Simulation summary

Within rev-vdW-DF2, the reaction Ru(dmpd)2* → Ru(CH3C(CH2)CHC(CH2)CH2)(dmpd)* + H* on Ru(10-15) precovered with 1.2 dmpd per nm² (1.69 nm² cell, dmpd: 2,4-dimethylpentadienyl) (remark: this method missed its lab check on clean surfaces' barriers) is found to have a transition-state energy referenced to the vapour-phase reactant of -2.92 eV.